Calculated properties

## α-cristobalite SiO2(101) surface with 4.9 single silanol groups per nm², band of the Si-O stretch of OH bonded to Hf and Si (mixed with the motion of the slab's own bonds; one mode per cell) at the reacting site after the step O-HfCl3* + H2S → O-HfCl2(SH)* + HCl (earlier: HfCl4 binds at O-H and loses Cl as HCl), 1.6 nm² supercell
DFT-PBEsol results
remark: not checked against measurements; the product may have lower forms
infrared intensity I⊥ (per cell, field perpendicular to the surface plane): 51 km/mol

## otherwise H-covered Si(110), band of the Si-H stretch of SiH3 bonded to Si (2 modes per cell) at the reacting site after the step Si2H6(g) → Si2H5* + H* (at two bonded surface atoms (bare Si and bare Si)), 1.3 nm² cell
DFT-PBEsol results
remark: not checked against measurements; the product may have lower forms; rough, from few k-points
total in-plane IR intensity per cell (both components added): 120 km/mol